Computed values

compound; space group; case; method; remark; result
SiC; F-43m; F substituting for C at the Si core of the Lomer edge dislocation, Burgers vector 1/2⟨110⟩, line along ⟨110⟩, glide plane (001), core structure: 5/7 ring, one defect per 12.3 Å of line; HSE06 on r2SCAN geometries; "the same calculation in r2SCAN missed its lab check in Si; the crystal between the cell's cores is strongly sheared"; "binding energy to the dislocation (positive = attractive) for a mid-gap Fermi level, charge state +1 at the core and +2 in the bulk 3.15 eV; Eb to the dislocation (q = +3, Eb > 0 attractive) 2.77 eV; Eb to the dislocation (q = +1, Eb > 0 attractive) 3.28 eV"
GaAs; F-43m; interstitial H at the As core of the perfect 60° dislocation, Burgers vector 1/2⟨110⟩, line along ⟨110⟩, glide plane (111), core structure: glide set, with a 5/7 ring and a single period, one defect per 16.0 Å of line; r²SCAN; "this method missed its lab check in Si; includes the potential of a charged line, which depends on the cell"; "Eb to the dislocation (Eb > 0 attractive), EF − E_VBM = 0.16 eV 1.34 eV; Eb to the dislocation (Eb > 0 attractive), EF − E_VBM = 0.72 eV 1.31 eV"
Si; Fd-3m; Zr on Si's site at the Frank partial of interstitial type, Burgers vector 1/3⟨111⟩, line along ⟨110⟩, fault plane (111), core structure: 5/7 ring, with every atom fourfold, one defect per 15.4 Å of line; HSE06 on r2SCAN geometries; the same calculation in r2SCAN missed its lab check; "Eb to the dislocation (Eb > 0 attractive), EF − E_VBM = 0.19 eV 2.32 eV; Eb to the dislocation (Eb > 0 attractive), EF − E_VBM = 0.8 eV 2.25 eV"
GaN; P6₃mc; Cu replacing Ga at an edge-type threading dislocation with an a-type Burgers vector, Burgers vector 1/3⟨11-20⟩, line along [0001], glide plane (1-100), core structure: 5/7 ring, one defect per 10.4 Å of line; HSE06 on r2SCAN geometries; the same calculation in r2SCAN missed its lab check in Si; "binding energy to the dislocation, positive if they attract, Fermi level 51% of the way up the gap, charge 0 at the core and -1 in the bulk 2.55 eV; Eb to the dislocation (q = 0, Eb > 0 attractive) 3.19 eV"